First-principles data

Formula & Case & Functional & Remark & Result \\
\hline
Al₂O₃ glass & reaction Al-O + H2S → Al-SH + H-O of one molecule with one Al-O bond, at one 1.77 Å bond picked for a low transition state, with the attacked Al bonded to 4 O, and the leaving O to 3 Al at angles of 91° and 138° to the bond & PBE0-D3(BJ) on r2SCAN+rVV10 geometries & barely checked against measurements; a learned potential made the glass; other bonds change too; probably about 0.2 eV too low, to judge by coupled cluster on molecules; the search is unsure in glasses with a metal; the attacked bond doesn't fully break & transition-state energy (relative to the free gas and the empty glass) 0.62 eV; activation barrier (from the molecule's lowest state beside the bond) 0.37 eV \\
amorphous SiO2 with 4.1 OH per nm² & reaction O-H* + Ru(cymene)(chd) → O-Ru(chd)(cymene·H)* (Ru(cymene)(chd) = (1,3-cyclohexadiene)(p-cymene)ruthenium) at a full inhibitor layer of acetic acid (bound by AcOH + OH* → C2H3O2* + H2O; 3.4 per nm²), less one molecule per cell,, 1.45 nm² cell & r2SCAN+rVV10 & not checked against measurements; an unconfirmed saddle; one patch of a glass that a learned potential made; the slab has a lower form & transition-state energy (relative to the separated reactants) 1.11 eV; activation barrier (from the adsorbed state) 2.04 eV; shift of the transition-state energy by the inhibitor (inhibited less uninhibited surface, each at its best site) 0.83 eV \\
non-crystalline Si₃N₄ with 4.3 surface NH₂ and 4.3 surface NH per square nanometer & reaction [C2H3O2]* + Hf(MeCp)2Me(OMe) → Me* + [C2H3O2]Hf(MeCp)2(OMe) (Hf(MeCp)2Me(OMe) = methoxo(methyl)bis(methylcyclopentadienyl)hafnium) at a full inhibitor layer of acetic acid (bound by AcOH + NH2* → C2H3O2* + NH3; 4.3 per nm²), less one molecule per cell,, 1.16 nm² cell & ωB97M-V//r2SCAN+rVV10 & not checked against measurements; an unconfirmed saddle; its edge-sharing tetrahedra may be unusually reactive; one patch of a glass that a learned potential made; the slab has a lower form & transition-state energy (relative to the separated reactants) 1.10 eV; activation barrier (from the adsorbed state) 2.32 eV \\
bare W(110) & reaction [C5H4N]* + HfI4 → I* + [C5H4N]HfI3* at a full inhibitor layer of pyridine (bound by pyridine → C5H4N* + ½ H2; 4.7 per nm²), less one molecule per cell,, 1.48 nm² cell & rev-vdW-DF2//r2SCAN+rVV10 & not checked against measurements; from a constrained structure, not a true saddle; the top may be a constrained point on the way into the layer & transition-state energy (relative to the separated reactants) 0.02 eV \\
bare Ru(0001) & reaction Ru(dmbd)(CO)3 → Ru(dmbd)(CO)2* + CO* (Ru(dmbd)(CO)3 = tricarbonyl(2,3-dimethylbutadiene)ruthenium) at a full inhibitor layer of pyridine (bound by pyridine → pyridine*; 2.5 per nm²), 1.57 nm² cell & r2SCAN+rVV10 & not checked against measurements; other bonds change too; the inhibitors move aside, over an unknown barrier; the top may be a constrained point on the way into the layer & transition-state energy (relative to the separated reactants) 1.14 eV \\
amorphous HfO₂ with 6.7 OH/nm² & reaction O-[C4H12NSi]* + HfCp(NMe2)3 → O-Hf(C5H5)(NMe2)2* + [C4H12NSi]NMe2 (HfCp(NMe2)3 = (cyclopentadienyl)tris(dimethylamido)hafnium) at a full inhibitor layer of bis(dimethylamino)dimethylsilane (bound by SiMe2(NMe2)2 + H* → SiC4H12N* + C2H7N; 1.7 per nm²), 1.19 nm² cell & rev-vdW-DF2//r2SCAN+rVV10 & not checked against measurements; a higher saddle may lie on the way; an unconfirmed saddle; one patch of a glass that a learned potential made; other bonds change too & transition-state energy (relative to the separated reactants) 1.46 eV; activation barrier (from the adsorbed state) 2.07 eV \\